First-principles data

hybrid DFT (HSE06) predicts that the (0 0 1) facet of titanium orthosilicate (TiSiO4) (P21/c, no. 14) (9.5-Å-thick slab) has an average nearest-neighbour interatomic distance of 1.754 Å, a slab thickness between the outermost nuclei of 8.443 Å and a minimum distance between any two atoms of 1.673 Å.

DFT (r2SCAN) gives Cd substituting for Ga in Ti4NiGaN2 (P-6m2, no. 187) (substituted fraction x = 1/4) an a of 2.975 Å, a c of 13.06 Å, an avg. dopant–NN distance (12 neighbors) of 2.907 Å and a relative change in mean atomic volume of 1.399 %.

AM05 gives LaMgPd2Hg (F222) a mean density of states in a window of roughly ±0.4 eV centred on EF of 0.538 states/eV per atom.

PET-MAD-S 1.6 (machine-learned potential) gives Ra2Sn (Fm-3m, no. 225) a longitudinal sound speed in the polycrystalline material of 2.480 km/s, an isotropic aggregate VS of 1.484 km/s and a Debye characteristic temperature from elastic data of 131.0 K.